DFT results

| crystal | symmetry | system | functional | result |
|---|---|---|---|---|
| HfZrO4 | P-4m2 | neutral Hf interstitial, 24-atom cell | HSE06@PBE | computed maximum gap around the Fermi energy 3.283 eV; computed highest occupied to lowest unoccupied eigenvalue gap 2.006 eV |
| monoclinic In3PAsSb(010) slab | #8 | 6.6 Å film | DFT (r2SCAN) | computed energy band gap 0.7 eV |
| cubic CuSe2 | #205 | S_Se, 6.25% S | DFT (PBE) | lattice parameter along the a axis 6.153 angstrom; average distance from the dopant site to its 4 nearest neighbors 2.443 angstrom; volumetric strain based on volume per atom -1.088 % |
| LuF3 | P-3m1 | (11-20) surface, 7.7 Å film | DFT (r2SCAN) | electron affinity χ 1.6 eV |